With r²SCAN, we obtain for monoclinic Cs2SrZn2Se3S in Cm a static dielectric constant of 10.
With r²SCAN, we obtain for monoclinic BaGeAs2O8 in C2/m ((001) biaxial strain, ε∥ = +1%, ε⊥ = 0) an energy relative to the unstrained cell of 1.916 meV/atom and a mean in-plane stress, positive in tension of 2.154 GPa.